HSE06 run on SrSnS2 (space group Cm) finished: density = 4.181 g/cm³, average nearest-neighbor distance = 2.714 Å, a = 6.001 Å, lattice parameter b = 5.948 Å, lattice constant c = 6.022 Å, β angle of the conventional unit cell = 91.73 deg
r²SCAN+D4 run on ordered InSeBr0.5I0.5 (space group Cm) finished: formation energy = -0.83 eV per atom